DFT-r2SCAN run on cubic Ru (Fm-3m), in tension along [111], other stresses relaxed finished: stiffness of the softest long-wavelength acoustic wave (at 2.5% tensile strain) = 114.4 GPa
r²SCAN+rVV10 run on amorphous Si3N4 with 4.3 NH2 and 4.3 NH per 100 Å² of surface, reaction N-H* + MoO2Cl2 → N-MoO2Cl* + HCl at a full inhibitor layer of pinacolborane (bound by HBpin + H* → BC6H12O2* + H2; 1.7 per nm²), less one molecule per cell,, 1.16 nm² cell (remark: one patch of a glass that a learned potential made; the slab has a lower form) finished: reacting Mo-N distance at the transition state = 1.97 Å, reacting N-H distance at the transition state = 1.51 Å, reacting Mo-Cl distance at the transition state = 3.46 Å, reacting H-Cl distance at the transition state = 1.43 Å
DFT-r2SCAN run on InGaZnO4 in a low-density amorphous state at 5.53 g/cm³, In atom (neighbours O at 2.09, 2.12, 2.22 and 2.32 Å; H at 2.13 Å; nearest metal Zn at 3.00 Å; 2.13 Å from the defect) with the most spin in its sphere at an O vacancy holding one H (charge 0; as H on metal; the missing O was bonded to 1 In and 2 Ga; nearest metals Ga at 1.7 Å, In at 2.3 Å, Ga at 2.5 Å, Ga at 3.5 Å and Zn at 3.6 Å) (remark: not checked against measurements; a learned potential made the glass; it may ionize in a larger cell; this method's Ga and In couplings were 30 to 70% too small in two measured radicals; the isotropic part lacks core polarization; this form is never the stable one in HSE06) finished: isotropic ¹¹⁵In hyperfine coupling = 3419 MHz, principal ¹¹⁵In hyperfine value (smallest in size) = 3353 MHz, principal ¹¹⁵In hyperfine value (middle in size) = 3357 MHz, principal ¹¹⁵In hyperfine value (largest in size) = 3546 MHz
r²SCAN+rVV10 run on amorphous SiO2 surface at a coverage of 4.1 OH per nm², Cl atom (in ClHf; bonded to Hf) of the adsorbed product of the step O-H* + (O)2HfCl2* → (O)3HfCl* + HCl (earlier: HfCl4 binds at O-H and loses Cl as HCl, then the grafted group loses Cl as HCl to another O-H), coverage 0.69 per nm² (remark: one small patch, and a learned potential made the glass; the surface is metastable, as it has a lower form; the product may have lower forms) finished: bond length Cl-Hf = 2.33 Å, height above the adsorbate-free surface's top heavy atom = 2.6 Å
transition-state theory on ωB97M-V//r²SCAN+rVV10 run on a-HfO2 with a surface OH coverage of 6.7 per nm², reaction HexSH → C6H13S* + H* (by S-H scission; HexSH = hexanethiol), 1.19 nm² cell, gas at 10 Pa (remark: r2SCAN+rVV10 missed its lab check on sticking probabilities; one patch of a glass that a learned potential made; other bonds change too; with estimated vibrations) finished: log10 of the rate constant of the reaction from the adsorbed state in s⁻¹ (250 °C) = 7.5
ωB97X-D3(BJ) run on gaseous InH(NMe3)⁻, doublet, in loosely held pieces, anion of: hydrido(trimethylamine)indium (remark: the ion is at best metastable) finished: zero-point energy = 3.397 eV
HSE06 on r²SCAN geometries run on amorphous 2:1:3 indium-gallium-zinc oxide, O atom (bonded to 1 Ga and 3 Zn; 3.09 Å from the defect) at an O vacancy (charge 0; the missing O was bonded to 2 In, 1 Ga and 1 Zn; nearest metals Ga at 1.7 Å, In at 2.1 Å, In at 2.4 Å, Zn at 2.7 Å and Zn at 2.9 Å) (remark: such values missed their lab check; a learned potential made the glass; it may ionize in a larger cell) finished: quadrupole coupling C_Q of ¹⁷O = 1.83 MHz
RPBE-D3//r²SCAN+rVV10 run on AlCl3 adsorbed on CH3-terminated Si(111), with one CH3 on each top Si atom, coverage 0.87 per nm², intact (remark: not checked against measurements; counts from the monomer, though the vapour can be largely dimers) finished: adsorption energy (negative if bound) = -0.50 eV